compound	space group	case	method	remark	atomic p spin population ρ<sub>p</sub> (PAW sphere) [electrons]
quartz (SiO<sub>2</sub>)	P3<sub>2</sub>21	nearest-neighbor F<sub>i</sub>–F<sub>O</sub> pair, charge -1, spin 1/2, about C1 symmetry, nucleus: O with 2 Si at 1.60 to 1.69 Å, 3.41 Å from the atom with the most spin	HSE06	this charge is never the stable one	0.009
m-HfO<sub>2</sub>	-	point defect Cu<sub>Hf</sub>, charge -2, spin 1/2, about C1 symmetry, nucleus: O with 1 Cu at 1.91 Å and 2 Hf at 1.99 to 2.09 Å, 1.91 Å from the atom with the most spin	HSE06	-	0.047
beta-Si<sub>3</sub>N<sub>4</sub>	-	nearest-neighbor O<sub>i</sub>–P<sub>Si</sub> pair, charge 0, spin 1/2, about Cs symmetry, nucleus: N with 2 Si at 1.72 Å, with the most spin	HSE06	-	0.511
alpha-Al2O3	R-3c	C on Al's site next to a vacancy of Al, charge +3, spin 5/2, about C1 symmetry, nucleus: O with 3 Al at 1.86 to 1.94 Å, 4.12 Å from the atom with the most spin, mean of 2 alike	HSE06	-	0.635
sinoite (Si<sub>2</sub>N<sub>2</sub>O)	-	point defect Fe<sub>Si</sub>, charge 0, spin 2, about C1 symmetry, nucleus: N with 2 Si at 1.70 Å and 1 Fe at 1.88 Å, 1.88 Å from the atom with the most spin	HSE06	-	0.110